First-principles data

Crystal	Symmetry	Case	Method	Remark	Result
O vacancy near the amorphous SiO<sub>2</sub>/amorphous InGaZnO<sub>4</sub> interface	-	1.2 Å into the amorphous InGaZnO4 from interface 2, at a site bonded to 3 In	TASK	one site in one model; includes a wider rearrangement of the stack; not converged with the cell's size; a lower structure may be missing; the same calculation in HSE06 missed its lab check	effective correlation energy U_eff at charge state +1 -0.01 eV
wurtzite-structure Al<sub>0.75</sub>Sc<sub>0.25</sub>N with 8.33% of its cation sites occupied by Y	-	(0001) film at -2% biaxial strain, one quasi-random Al32Sc12Y4N48 cell	r2SCAN meta-GGA	not checked against measurements	a-axis lattice parameter 3.221 Å; cell parameter c 5.155 Å
gas-phase ion-pair formation e⁻ + SiMe3I → SiMe3⁺ + I⁻ + e⁻	-	-	PBE0-D3(BJ)//ωB97X-D3(BJ)	not checked against measurements	thermochemical reaction threshold ΔE(0 K) 6.76 eV
monoclinic zirconium dioxide	-	complex formed by a zirconium monovacancy and an oxygen monovacancy, charge -1, spin 1/2, on the O site with 3 Zr at a mean 2.09 Å, about C1 symmetry, nucleus: Zr with 7 O at 2.02 to 2.29 Å, 2.15 Å from the atom with the most spin	HSE06 hybrid DFT	this charge is never the stable one; the isotropic part is numerically unsure by about 3 MHz; the isotropic part lacks core polarization	smallest-magnitude principal value of the ⁹¹Zr hyperfine tensor 11.5 MHz; zirconium-91 principal hyperfine coupling (intermediate in magnitude) 12.6 MHz; largest-magnitude principal value of the ⁹¹Zr hyperfine tensor 14.5 MHz
stannite SnHgCu2Te4	-	r2SCAN structure	r²SCAN with spin–orbit coupling	without dispersion, so weakly bound layers or chains may lie too far apart; its Fermi surface is small, so slight doping could change this greatly; it has a gap, or nearly one, in some functional, so may be no metal	⟨v<sub>F</sub>⟩ 3.88 ×10⁵ m/s
tetragonal BaTiO3	P4mm	In on Ba's site	HSE06 hybrid DFT	the perfect host is probably unstable at 0 K	nearest-neighbor In-O distance (charge state +1) 2.15 Å; off-center displacement of In (charge state +1) 0.84 Å; nearest-neighbor In-O distance (charge state 0) 2.26 Å; off-center displacement of In (charge state 0) 0.67 Å; nearest-neighbor In-O distance (charge state -1) 2.66 Å; off-center displacement of In (charge state -1) 0.17 Å
amorphous HfO<sub>2</sub> film with TaN(001) top and bottom electrodes	-	Hf atom (bonded to 7 O at 1.98 to 2.62 Å; 3.5 Å into the amorphous HfO2 from the electrode's outer plane) in a stack	PBEsol ΔSCF on r²SCAN geometries	atoms' shifts narrowly missed their lab check; one small model of the interface; a final state screened by an electron from the metal, up to 1 eV under the poorly screened one; the oxide's binding energies are probably too high	Hf 4f binding-energy shift from gaseous HfF<sub>4</sub> (Fermi-level reference for the solid, vacuum-level reference for the gas) -7.97 eV
HZO	#65	interstitial titanium atom	DD-RSH-CAM	a lower state may be missing; the carriers may be the host's own; a charge may not be stable; a further charge may be stable; this method missed its lab check	lowest thermodynamically stable charge state -2 e
amorphous phase of In-Ga-Zn-O with 1:3:2 cation stoichiometry	-	O atom (bonded to 2 Ga and 1 Zn; 3.01 Å from the defect) at an O vacancy (charge 0; the missing O was bonded to 1 Ga and 3 Zn; nearest metals Zn at 1.4 Å, Ga at 1.6 Å, Zn at 2.0 Å, Zn at 2.0 Å and Ga at 3.1 Å)	HSE06 on r²SCAN geometries	such values missed their lab check; a learned potential made the glass	C_Q(¹⁷O) 5.59 MHz
Ti<sub>2</sub>CN	#141	bound H–vacancy pair, with the vacancy on the C site,	r²SCAN+rVV10 on rescaled r²SCAN geometries	not checked against measurements; the lone vacancy reconstructs, with one N atom moved from its own site to a site of C	common logarithm of the vacancy content per matrix atom that puts half of the H in H–vacancy complexes at 100 °C -31.6; common logarithm of the vacancy content per matrix atom that puts half of the H in H–vacancy complexes at 400 °C -17.5; common logarithm of the vacancy content per matrix atom that puts half of the H in H–vacancy complexes at 800 °C -11.1
the gas-phase dissociative ionization e⁻ + FeH(CO)3 → FeH(CO)2⁺ + CO + 2 e⁻	-	-	r²SCAN-D4//ωB97X-D3(BJ)	not checked against measurements; a ground state's spin is unsure; a structure keeps a stray imaginary mode	thermochemical reaction threshold ΔE(0 K) 9.79 eV
pseudomorphic V film on Ta(110)	-	-	rev-vdW-DF2	the same calculation in r2SCAN+rVV10 missed its lab check on wetting; the program warned about an electronic state	E<sub>b</sub> per atom at 1 ML vs. free atoms (positive = bound) 5.33 eV
amorphous phase of In-Ga-Zn-O with 10:1:1 cation stoichiometry	-	O atom (bonded to 4 In; 2.60 Å from the defect) at an O vacancy holding one H (charge +1; as H on metal; the missing O was bonded to 4 In; nearest metals In at 2.2 Å, In at 2.2 Å, In at 2.5 Å, In at 3.1 Å and Zn at 3.4 Å)	r2SCAN meta-GGA	not checked against measurements; a learned potential made the glass; without the cell's charged background, about 0.2 eV higher per unit of positive charge; with the core hole its sign may differ	O 1s binding energy shift in the initial-state approximation, relative to the O mean in the pristine film 0.34 eV; initial-state O 1s core-level binding energy shift relative to the same atom in the defect-free structure 0.16 eV
two-atom system of uncharged Ge and In in free space	-	lowest electronic state found, classical scattering by the repulsive part of the potential, by centre-of-mass energy	scalar-relativistic LDA	not checked against measurements; the basis may hold a barely bound electron too tightly	transport cross section at 3000 eV 0.843 Å²
titanium disilicide	#70	silver impurity atoms dissolved, rich limits set by the pure elements or spontaneous vacancies, ignoring other compounds	optB86b-vdW on r²SCAN geometries	the same calculation in r2SCAN missed its lab check; this route is in doubt	equilibrium activation energy for diffusion by the Ti vacancy mechanism, relative to its most stable site (Ti-rich limit) 9.60 eV; equilibrium activation energy Q for diffusion via Ti vacancies in the Si-rich limit, measured from its lowest-energy site 5.94 eV
clean W(110) surface	-	reaction AlMe2(OiPr) → AlC4H10O* + CH3* (AlMe2(OiPr) = isopropoxodimethylaluminium) at a full inhibitor layer of butanethiol (bound by BuSH → C4H9* + S* + ½ H2; 2.7 per nm²), less one molecule per cell,, 1.48 nm² cell, gas at 10 Pa	transition-state theory on optB88-vdW//r²SCAN+rVV10	not checked against measurements; with estimated vibrations	Arrhenius activation energy of the reaction from the adsorbed state at 250 °C 0.31 eV; log10 of the first-order rate constant for reaction of the adsorbed species, in s⁻¹, at 250 °C 10.1; log k<sub>b</sub> (base 10, backward reaction, s⁻¹) at 250 °C 10.3; log10(r<sub>fwd</sub> / s⁻¹) per site at 250 °C, reverse reaction neglected 4.3